Simulation summary

[DFT-LDA] ordered Hf0.75Ti0.25O2 in Amm2: calculated energy band gap = 2.72 eV
[DFT (PBE)] Bi5Hf3La in P-62m, at 1.5 GPa: calculated energy band gap = 0.00 eV